DFT results

SrWON2 [P1]
functional: r2SCAN
remark: signs depend on the cell's orientation
piezoelectric strain coefficient d11: -3.8 pC/N
piezoelectric strain coefficient d12: 4.2 pC/N
piezoelectric strain coefficient d13: 1.3 pC/N
piezoelectric strain coefficient d14: -8.0 pC/N
piezoelectric strain coefficient d15: -55.4 pC/N
piezoelectric strain coefficient d16: -13.4 pC/N

beta-Pt2Si, electrons
functional: HSE06 with spin–orbit coupling
Seebeck coefficient at 300 K and a carrier concentration of 1e+18 cm⁻³: 8 μV K⁻¹
Seebeck coefficient at 300 K and a carrier concentration of 1e+19 cm⁻³: 8 μV K⁻¹
Seebeck coefficient at 300 K and a carrier concentration of 1e+20 cm⁻³: 8 μV K⁻¹
Seebeck coefficient at 300 K and a carrier concentration of 1e+21 cm⁻³: 9 μV K⁻¹